Simulation summary

Formula; System; Functional; Remark; Result
Ge at the (11-23)[1-100] symmetric tilt grain boundary of hcp Ru; solute swapped for a Ru atom 1.7 Å from the plane of the boundary, one per 0.83 nm² of boundary area; r2SCAN; this method missed its lab check; segregation energy from a substitutional site in bulk Ru (negative if bound) -0.81 eV
Al at the coincidence interface of Ru(0001) with N-terminated wurtzite AlN(000-1); one solute atom per 0.76 nm², matched at 4:3 surface cells, rotated by 30°, AlN strained by 0.5% and 0.5%; r2SCAN; "not checked against measurements; an idealized interface, with no sites tried inside the AlN"; segregation energy from a substitutional site in bulk Ru (negative if bound) (most stable site) -0.61 eV